Computed values

| crystal | space group | case | method | remark | result |
|---|---|---|---|---|---|
| actinium niobium oxide (AcNbO4) | Cc | Va_{O} defect | r²SCAN, against HSE06's band edges | - | trap depth of the deepest defect level, relative to the nearest band edge 0.55 eV |
| Be4PoSe3 | Pmm2 | H_{i} defect | r²SCAN+rVV10, against HSE06's band edges | - | trap depth of the deepest defect level, relative to the nearest band edge 0.37 eV; EC − ED 1.53 eV; acceptor level above the VBM 0.37 eV; E_f(H_i⁺, EF = E_VBM) 1.73 eV |
| CuMg4Zn12Be2AlTe20 | P1 | Li on Zn's site | a hydrogen-like model (on r²SCAN's band mass) | a hydrogen-like estimate | trap depth of the deepest defect level, relative to the nearest band edge 0.10 eV; acceptor level above the VBM 0.10 eV |
| Cs2Sb2TeS3 | P-1 | Sn_{Sb} defect | r²SCAN+rVV10, against HSE06's band edges | - | trap depth of the deepest defect level, relative to the nearest band edge 0.91 eV; acceptor level above the VBM 0.91 eV |
| anorpiment (arsenic(III) sulfide) | - | Ge_{As} defect | r²SCAN+rVV10, against HSE06's band edges | - | trap depth of the deepest defect level, relative to the nearest band edge 0.95 eV; dopant acceptor level above the VBM 0.95 eV |
| BeGeAsP | Cc | B_{Ge} defect | a hydrogen-like model (on r²SCAN's band mass) | a hydrogen-like estimate | trap depth of the deepest defect level, relative to the nearest band edge 0.04 eV; B acceptor level above the valence band maximum 0.04 eV |
| Ca2ZrO4 | Pbam | O vacancy | r²SCAN, against HSE06's band edges | - | trap depth of the deepest defect level, relative to the nearest band edge 2.23 eV |
| Be4Se3S | I-42m | As_{Se} defect | r²SCAN, against HSE06's band edges | - | trap depth of the deepest defect level, relative to the nearest band edge 1.23 eV; acceptor level above the VBM 1.23 eV; defect capture barrier Eb (classical) 1.79 eV; acceptor PL peak energy 1.80 eV |
| potassium sodium arsenide (KNa5As2) | Immm | H_{i} defect | a hydrogen-like model (on r²SCAN+rVV10's band mass) | a hydrogen-like estimate | trap depth of the deepest defect level, relative to the nearest band edge 0.01 eV; EC − ED 0.01 eV |
| copper(I) dicyanamide | Cmcm | B_{C} defect | r²SCAN+rVV10, against HSE06's band edges | - | trap depth of the deepest defect level, relative to the nearest band edge 1.66 eV; EC − ED 2.77 eV; dopant acceptor level above the VBM 1.66 eV |
| Be2GaAlSbAsTe2 | P21 | H_{i} defect | r²SCAN+rVV10, against HSE06's band edges | - | trap depth of the deepest defect level, relative to the nearest band edge 0.45 eV; EC − ED 1.29 eV; acceptor level above the VBM 0.45 eV; E_f(H_i⁺, EF = E_VBM) 1.36 eV |
| Ag2CdSiTe3Se | Cm | Sb_{Te} defect | r²SCAN+rVV10, against HSE06's band edges | - | trap depth of the deepest defect level, relative to the nearest band edge 0.48 eV; acceptor level above the VBM 0.48 eV; defect capture barrier Eb (classical) 0.54 eV; acceptor PL peak energy 0.53 eV |
| ZnInAl2AsSe4 | P1 | N_{Se} defect | r²SCAN+rVV10, against HSE06's band edges | - | trap depth of the deepest defect level, relative to the nearest band edge 0.49 eV; N acceptor level above the valence band maximum 0.49 eV |
| hexaiododisilane | Pnma | H_{i} defect | r²SCAN+rVV10, against HSE06's band edges | - | trap depth of the deepest defect level, relative to the nearest band edge 1.66 eV; EC − ED 1.99 eV; acceptor level above the VBM 1.66 eV; E_f(H_i⁺, EF = E_VBM) 0.60 eV |
| SbAsS3 | Pnma | Ge on As's site | r²SCAN+rVV10, against HSE06's band edges | - | trap depth of the deepest defect level, relative to the nearest band edge 0.89 eV; EC − ED 1.02 eV; acceptor level above the VBM 0.89 eV; defect capture barrier Eb (classical) 0.27 eV; acceptor PL peak energy 0.73 eV |
| Al5As3S3 | Pc | Ge_{As} defect | r²SCAN+rVV10, against HSE06's band edges | - | trap depth of the deepest defect level, relative to the nearest band edge 0.68 eV; EC − ED 2.47 eV; acceptor level above the VBM 0.68 eV; defect capture barrier Eb (classical) 2.47 eV; acceptor PL peak energy 1.56 eV |
| magnesium cadmium sulfide (MgCd4S5) | I-4 | P_{S} defect | r²SCAN+rVV10, against HSE06's band edges | - | trap depth of the deepest defect level, relative to the nearest band edge 1.13 eV; acceptor level above the VBM 1.13 eV; defect capture barrier Eb (classical) 0.64 eV; acceptor PL peak energy 1.03 eV |
| tin monoselenide | Cmcm | H_{i} defect | r²SCAN+rVV10, against HSE06's band edges | - | trap depth of the deepest defect level, relative to the nearest band edge 0.10 eV; EC − ED 0.10 eV; E_f(H_i⁺, EF = E_VBM) 1.42 eV |
| LiCd2Zn2AlS6 | P21 | P_{S} defect | r²SCAN+rVV10, against HSE06's band edges | - | trap depth of the deepest defect level, relative to the nearest band edge 1.23 eV; acceptor level above the VBM 1.23 eV; defect capture barrier Eb (classical) 2.09 eV; acceptor PL peak energy 1.77 eV |
| InAlSi2Se4S2 | C2 | interstitial H | r²SCAN+rVV10, against HSE06's band edges | - | trap depth of the deepest defect level, relative to the nearest band edge 0.84 eV; EC − ED 0.84 eV; acceptor level above the VBM 1.22 eV; E_f(H_i⁺, EF = E_VBM) 0.31 eV |
| Zn3BeAlAsS4 | P21 | P_{S} defect | r²SCAN, against HSE06's band edges | - | trap depth of the deepest defect level, relative to the nearest band edge 1.05 eV; acceptor level above the VBM 1.05 eV; defect capture barrier Eb (classical) 3.60 eV; acceptor PL peak energy 2.20 eV |
| lithium magnesium hafnium nitride (Li2MgHf2N4) | R-3m | Va_{N} defect | r²SCAN, against HSE06's band edges | - | trap depth of the deepest defect level, relative to the nearest band edge 1.03 eV |
| CuBS2 | Pca21 | interstitial H | r²SCAN+rVV10, against HSE06's band edges | - | trap depth of the deepest defect level, relative to the nearest band edge 1.04 eV; EC − ED 2.05 eV; acceptor level above the VBM 1.04 eV |
| Cu2CdSiTeSe3 | Cm | Al on Si's site | a hydrogen-like model (on r²SCAN's band mass) | a hydrogen-like estimate | trap depth of the deepest defect level, relative to the nearest band edge 0.06 eV; dopant acceptor level above the VBM 0.06 eV |
| TaTe2Cl6 | P-1 | interstitial H | a hydrogen-like model (on r²SCAN+rVV10's band mass) | a hydrogen-like estimate | trap depth of the deepest defect level, relative to the nearest band edge 0.11 eV; EC − ED 0.11 eV |
| AgCdBeAlS4 | I-4 | Pd_{Ag} defect | r²SCAN+rVV10, against HSE06's band edges | - | trap depth of the deepest defect level, relative to the nearest band edge 1.11 eV; EC − ED 2.51 eV; acceptor level above the VBM 2.11 eV; defect capture barrier Eb (classical) 1.06 eV; acceptor PL peak energy 1.54 eV |
| BiAs3O6 | R-3m | Ge_{As} defect | r²SCAN+rVV10, against HSE06's band edges | relaxed again to a c axis 8% shorter than its try's | trap depth of the deepest defect level, relative to the nearest band edge 2.00 eV; EC − ED 2.74 eV; acceptor level above the VBM 2.00 eV |
| beryllium platinum bromide (BePtBr6) | Cm | Li_{Be} defect | r²SCAN+rVV10, against HSE06's band edges | relaxed again to a b axis 9% shorter than its try's | trap depth of the deepest defect level, relative to the nearest band edge 0.51 eV; EC − ED 1.09 eV; acceptor level above the VBM 0.77 eV |
| MgGa2SiAs4 | I-42m | Ge_{As} defect | r²SCAN, against HSE06's band edges | - | trap depth of the deepest defect level, relative to the nearest band edge 0.69 eV; acceptor level above the VBM 0.69 eV; defect capture barrier Eb (classical) 0.29 eV; acceptor PL peak energy 0.58 eV |
| hexagonal InGaO3 | P63/mmc | Zn_{Ga} defect | r²SCAN, against HSE06's band edges | - | trap depth of the deepest defect level, relative to the nearest band edge 1.46 eV; dopant acceptor level above the VBM 1.46 eV |
| Al4Sb2Te2Se | Cm | Mg_{Al} defect | r²SCAN+rVV10, against HSE06's band edges | - | trap depth of the deepest defect level, relative to the nearest band edge 0.46 eV; Mg acceptor level above the valence band maximum 0.46 eV |
| zinc beryllium oxide (ZnBeO2) | Pca21 | Au_{i} defect | r²SCAN, against HSE06's band edges | - | trap depth of the deepest defect level, relative to the nearest band edge 1.13 eV |